Calculated properties

Within PBE, BaSrHfZrO6 (Pmmm) (remark: doubtful: the cell and its end members may not have kept one structure) is found to have a formation energy referenced to the P4/mmm phases of Ba2HfZrO6 and Sr2HfZrO6 of 1.252 meV per atom.